Computed values

| formula | space group | system | theory | remark | result |
|---|---|---|---|---|---|
| zinc-blende boron nitride | - | interstitial W atom, zero net charge | PBEsol (partly with r2SCAN force constants) + T-matrix and Boltzmann transport | the same calculation in r2SCAN missed its lab check; from a small supercell, whose images affect the defect strongly | n_defect for a 10% reduction in κ_L at 300 K 8.5e+17 cm⁻³; n_defect for a 50% reduction in κ_L at 300 K 1.3e+19 cm⁻³ |
| a-InZnO (In:Zn = 5:1) | - | O atom (bonded to 4 In; 2.96 Å from the defect) at an O vacancy holding one H (charge -1; as H on metal; the missing O was bonded to 3 In; nearest metals In at 1.8 Å, In at 2.1 Å, In at 2.4 Å, In at 3.4 Å and In at 3.6 Å) | HSE06 on r2SCAN geometries | such values missed their lab check; a learned potential made the glass; it may ionize in a larger cell; metals trap two of the electrons, and in HSE06 such forms are almost never as stable as charge +1 | ¹⁷O quadrupolar coupling constant C_Q 3.19 MHz |
| hydroxylated wurtzite ZnO(0001), with 5.6 bridging OH per nm² | - | surface O atom (bonded to H and Zn, and to O of the adsorbate; donating an H bond to O; 0.5 Å above the adsorbate-free surface's top heavy atom) beside adsorbed atomic O, coverage 0.92 per nm² | r2SCAN ΔSCF on r2SCAN+rVV10 geometries | the slab has an unscreened polarization field; the slab's own field lowers the top's lines by roughly 0.2 eV against the substrate's; a bond of the surface opens; less sure, as electrons probably drifted into a level that the hole pulls down | binding energy E_b of the oxygen 1s level with respect to the vacuum level of the surface without adsorbates (calibrated to one measured line) 535.71 eV; oxygen 1s core-electron binding energy shift (ΔCEBE) from the same level in the substrate 2.44 eV |
| AlN (aluminium nitride) | - | substitutional Pt impurity at the Al site, charge -2, spin 1/2, about C1 symmetry, nucleus: Al with 4 N at 1.88 to 1.89 Å, 5.08 Å from the atom with the most spin | r2SCAN on HSE06 geometries | the isotropic part lacks core polarization | isotropic component of the aluminum-27 hyperfine interaction 9.40 MHz; axial part b of the aluminum-27 hyperfine interaction (A∥ = A_iso + 2b) 0.89 MHz |
| HfO2/SiO2 on Si(110) | - | Si atom (bonded to 3 O at 1.63 to 1.71 Å; 1.5 Å from the defect's centre; 1.1 Å into the amorphous SiO2 from the SiO2/HfO2 interface nearest the channel's upper face) at an O vacancy (charge 0; 0.6 Å into the amorphous SiO2 from the SiO2/HfO2 interface nearest the channel's upper face) in a stack | r2SCAN ΔSCF on HSE06 geometries | atoms' shifts narrowly missed their lab check; one small model of the interface; the frozen core made Si's shifts 12% too large in test molecules | ΔBE (Si 2p, same atom, with defect minus without) -1.54 eV |
| CaF2 | Fm-3m | Al migration by the vacancy mechanism, path: the lowest for long-range travel, on Ca's site, paired with a vacancy of Ca, charge -1 | DFT-r2SCAN | not checked against measurements | migration barrier E_m 1.56 eV |
| monoclinic zirconium oxide | - | complex of an O vacancy and a substitutional Ga impurity at the Zr site, charge -2, spin 1/2, on the O site with 3 Zr at a mean 2.09 Å, about C1 symmetry, nucleus: Zr with 7 O at 2.05 to 2.28 Å, 3.38 Å from the atom with the most spin | PBEsol on HSE06 geometries | hardly checked against measurements for such a metal; much of the isotropic part may be the PAW potential's error; the isotropic part is numerically unsure by about 3 MHz; the orbital term is left out, and may be large; the isotropic part lacks core polarization | ⁹¹Zr Fermi contact term A_iso 6.75 MHz |
| Al(Me-amd)(C2H5)2 on the Al-terminated NiAl(100) slab | - | Me-amd: N,N'-dimethylacetamidinate | rev-vdW-DF2 | a bond is so stretched that an adsorbate may be little more than its pieces | adsorption-induced change in zero-point energy 0.02 eV; net charge of the adsorbed species by Bader analysis -2.83 e; work function shift on adsorption at 1 adsorbate per 1.49 nm² -0.60 eV; highest harmonic wavenumber of the adsorbate 3022 cm^-1 |
| reactant complex of the gas-phase protolysis WH2Cp2 + HBr → WHCp2Br + H2 | - | S = 0 | ωB97X-D3(BJ) | - | S − S(separated reactants) at 298 K and 1 bar -131.1 J/(mol K); q_Hirshfeld (first reactant fragment) 0.11 e |
| a-InGaZnO (In:Ga:Zn = 1:4:1) | - | O atom (bonded to 1 In, 2 Ga and 1 Zn; 3.81 Å from the defect) at an O vacancy (charge 0; the missing O was bonded to 3 Ga; nearest metals Ga at 2.2 Å, Ga at 2.3 Å, Ga at 2.3 Å, Zn at 2.8 Å and Ga at 3.1 Å) | DFT-r2SCAN | not checked against measurements; a learned potential made the glass; includes a lasting rearrangement of the glass; with the core hole its sign may differ | O 1s binding energy shift in the initial-state approximation, relative to the O mean in the pristine film 0.18 eV; O 1s binding energy shift in the initial-state approximation, relative to the same atom without the defect -0.13 eV |
| single P atom adsorbed on clean RuAl(110) | - | - | RPBE | not checked against measurements | adatom binding energy relative to the free atom (negative = bound) -4.877 eV |
| N_O with added F near the a-SiO2/a-InGaZnO4 interface | - | distance from interface 1 into the amorphous InGaZnO4: 6.5 Å | HISS | one site in one model; includes a wider rearrangement of the stack; its depth differs with its charge; not checked against measurements | energy required to remove the F atom to a free neutral atom at fixed defect charge +1 4.23 eV; energy required to remove the F atom to a free neutral atom at fixed defect charge 0 3.27 eV |
| ordered Mg0.5Zn0.5O | Pmc2_1 | substitutional B impurity at the O site, ordered alloy structure, 2a position with a local environment of 2 Mg and 2 Zn, site–neighbour distances averaging 1.98 Å | DFT-r2SCAN | - | boron Bader net charge at a total defect charge of +5 2.41 e; boron Bader net charge at a total defect charge of +3 2.38 e; boron Bader net charge at a total defect charge of +2 1.60 e; boron Bader net charge at a total defect charge of +1 1.30 e |
| transition state for the abstraction channel leading to VCl3 + CH3Cl in the gas-phase reaction of VCl4 with CH3 | - | reaction in the triplet state | ωB97X-D3(BJ) | - | interatomic distance R(V-Cl) of the cleaving bond 2.12 Å; MBO(V–Cl) for the breaking bond 1.13; length of the developing carbon–chlorine bond 2.65 Å; Mayer bond order between the bond-forming C and Cl atoms 0.15 |
| a-InGaZnO (In:Ga:Zn = 2:3:1) | - | Ga atom (bonded to 4 O at 1.84 to 1.94 Å), defect-free, melt-quenched sample 4 | LAK on r2SCAN geometries | such values missed their lab check; a learned potential made the glass | ⁷¹Ga QCC (C_Q) 16.2 MHz |
| arsenic replacing one host atom in the outermost plane of the ruthenium (10-11) surface | - | - | BEEF-vdW on rescaled rev-vdW-DF2 geometries | the same calculation in rev-vdW-DF2 missed its lab check on pure metals | substitutional impurity formation energy (μ_As set by gaseous AsH3 minus 3/2 H2, μ_Ru by bulk solid Ru) -2.40 eV; energy of segregation from the corresponding site 4.4 Å deep to this site (negative if favorable) -2.42 eV |
| wurtzite Zn0.67Mg0.33O doped with Si (2.08% of cation sites), charge-compensated by cation vacancies (2.08% of cation sites) | - | stress-free, single Zn30Mg16SiO48 special quasirandom structure, collective polarization reversal through the hexagonal-BN-like intermediate | DFT-r2SCAN | the same calculation in r2SCAN+rVV10 missed its lab check; real films switch at far lower fields | forward-switching intrinsic E_c, from the steepest gradient of the energy–polarization path 12.5 MV/cm; intrinsic switching field from the maximum slope of the energy path, backward 11.3 MV/cm |
| a shorted capacitor of polar (Pca21) Hf0.5Zr0.5O2 (001) between Ta-ended TaN(111) electrodes | - | 8 cation planes thick, ordered alloy, rock-salt TaN strained to fit the film, abrupt single-domain model, polarization counted from cubic fluorite, with 1/2 N added for each outermost cation at its top interface, polarized away from the top interface | r2SCAN+rVV10 | not checked against measurements; an electrode reconstructed; an electrode reconstructed in the reference capacitor | Φ_n(top interface) − Φ_n(stoichiometric top interface) 0.03 eV |
| bare GaN(10-10) | - | F atom (bonded to N of the surface) of reacted SF6 (split into F3S (on N), F (on N) and 2 × F (on Ga)), coverage 1.01 per nm² | r2SCAN ΔSCF on r2SCAN+rVV10 geometries | its lab check passed, but had no case like this; other products may be lower; less sure, as electrons probably drifted into a level that the hole pulls down | binding energy E_b of the fluorine 1s level with respect to the vacuum level of the surface without adsorbates (calibrated to one measured line) 690.60 eV |
| V_O–F complex near the a-Al2O3/β-Ga2O3(-201) interface | - | distance from interface 2 into the amorphous Al2O3: 0.7 Å | HISS | one site in one model; a lower structure may be missing; not checked against measurements | binding energy (positive if bound) relative to a free F atom (Fermi level at the VBM of β-Ga2O3) 1.84 eV; binding energy (positive if bound) relative to a free F atom (Fermi level at mid-gap of β-Ga2O3) 4.52 eV |
| bilayer GaSe-structure In2SSe in AbbA BccB stacking with S faces meeting at the interface (Se-In-In-S below, S-In-In-Se above) | - | sites labeled bottom to top, uppercase for anions and lowercase for cations | rev-vdW-DF2 | not checked against measurements | ΔV (top vacuum − bottom vacuum) 29.4 mV; ω_shear (rigid layers) 15.4 cm^-1; interlayer breathing mode frequency in the rigid-layer approximation 25.2 cm^-1; V_top − V_bottom (mean electrostatic potential at each layer's atoms) 28.5 mV |
| α-cristobalite SiO2(101) with 4.9 single silanols per nm² | - | Cl atom (bonded to Ta; Cl-Ta 2.25 Å) of intact adsorbed TaCl5, coverage 0.61 per nm² | HSE06 ΔSCF on r2SCAN+rVV10 geometries | not checked against measurements | Cl 2p3/2 core-electron binding-energy shift relative to molecular TaCl5 in the gas phase, Cl bound to Ta, mean over 5 atoms -0.64 eV |
| clean (111) surface of iridium | - | gain peak (mostly the C-H stretch of CH bonded to two C and Ru) in the infrared difference spectrum (after less before, reacting groups only, field normal to the surface, 20 cm-1 line width) of the step RuCp2 → Ru(C5H5)* + C5H5*, 1.0 nm² per periodic cell | r2SCAN+rVV10 | not checked against measurements; the product may have lower forms | IR band strength gained per cell, quoted for a single line with the same peak height 1.9 km/mol |
| tetragonal (P4mm) PbTiO3(001) sandwiched between short-circuited Al(001) electrodes | - | N = 16 cation planes, terminations TiO2 (bottom) and PbO (top), Al electrodes, fcc, in-plane lattice set by the film, sharp interfaces, single domain | LDA on r2SCAN+rVV10 geometries | not checked against measurements; carriers spilled into the film in r2SCAN+rVV10, so barriers and fields reflect a pinned band edge, not the interface; an electrode reconstructed; sensitive to the k-mesh | ΔΦ_Bn (mean of top and bottom interfaces, up minus down polarization) 0.19 eV |
| SrF2 surface with (111) orientation | - | reaction Sr(TMEDA)* + 2 F* → Sr vacancy + SrF2(TMEDA)(g) (TMEDA = tetramethylethylenediamine) at a top Sr atom (originally bonded to 7 F), 1.29 nm² slab cell | RPBE//r2SCAN+rVV10 | not checked against measurements | desorption energy of the volatile etch product 3.87 eV |
| O interstitial near the amorphous Al2O3/amorphous SiO2 interface | - | on the a-Al2O3 side, 0.9 Å from interface 2, bonds to Al: 4 at charge +2, 4 at charge -2 | DFT-HSE06 | one site in one model; a metastable level; the defect moves or rebonds away from this site; a charge may be bound only by the small cell; this method missed its lab check | (0/-1) charge transition level above the a-Al2O3 VBM 1.70 eV; (0/-1) charge transition level below the CBM of amorphous Al2O3 3.74 eV; (0/-1) charge transition level above the a-SiO2 VBM 2.19 eV; (0/-1) charge transition level below the CBM of amorphous SiO2 5.28 eV; (-1/-2) charge transition level above the a-Al2O3 VBM 1.15 eV; (-1/-2) charge transition level below the CBM of amorphous Al2O3 4.29 eV |
| β-Si3N4(0001) surface terminated with 6.0 NH2 and 6.0 NH per nm² | - | band of the Si-N stretch of NH2 bonded to Si (mixed with the motion of the slab's own bonds; the higher in wavenumber of 2 such; 2 modes per cell) at the reacting site before the step N-H* + N-Hf(NH2)3* → (N)2Hf(NH2)2* + NH3 (earlier: HfCl4 binds at N-H and loses Cl as HCl, then NH3 replaces the grafted group's Cl with NH2, releasing HCl (three times)), 1.5 nm² per periodic cell | r2SCAN+rVV10 | less sure, as it couples to atoms that were held | contribution of the assigned motion to the band 57 % |
| reaction AlH3(N(CH3)3)* → AlH3* + N(CH3)3* on Al/Rh-terminated RhAl(110) precovered with 5.9 Cl per nm² | - | slab cell with a surface area of 1.01 nm² | harmonic transition-state theory on rev-vdW-DF2 | this method missed its lab check on clean surfaces' barriers; the barrier may be too high, as the path starts above the reactants' lowest state; only an estimate, as no saddle converged; may be too fast, as any rise to the separated fragments isn't counted | log₁₀ of the reaction probability per gas-surface collision at 300 °C, without blocking by the layer 0.0 |
| antipolar orthorhombic Hf0.5Zr0.5O2 (Pbca) with 6.25% of the cations replaced by Y and 3.12% of the anions by H | - | fully relaxed Hf15Zr15Y2O62H2 supercell, one special quasi-random structure | r2SCAN+rVV10 | - | cell volume normalized per cation site 33.53 Å³ |
| β-Ga2O3 | C2/m | Sr on Ga's site, charge +1, spin 1, on the Ga site with 6 O at a mean 2.00 Å, about Cs symmetry, nucleus: Ga with 4 O at 1.82 to 1.87 Å, 2.9 Å from the atom with the most spin, mean of 2 alike | DD-PBE0 on HSE06 geometries | a lower, rearranged state exists; the isotropic part lacks core polarization | A_iso(⁶⁹Ga) -17.9 MHz; ⁶⁹Ga anisotropic hyperfine parameter b (A∥ = a + 2b) -0.38 MHz |
| sodium- and yttrium-codoped wurtzite ZnO, with 4.17% and 4.17% of cation sites occupied, respectively | - | stress-free, single Zn44Na2Y2O48 special quasirandom structure, collective polarization reversal through the hexagonal-BN-like intermediate | DFT (LDA) | not checked against measurements | ferroelectric switching barrier 97.7 meV per formula unit; relative energy of the reversed state (initial state = 0, dopants not redistributed) 4.2 meV per formula unit; half the switched polarization along c 83.0 μC cm⁻² |
| Hf0.5Zr0.5O2:(Sr,Ta) in the polar Pca2₁ phase, on 3.12% and 6.25% of cation sites respectively | - | fully relaxed Zr15Hf14Ta2SrO64 supercell, one special quasi-random structure | r2SCAN+rVV10 | not checked against measurements | cell parameter a 5.260 Å; b 5.047 Å; unit-cell parameter c 5.073 Å |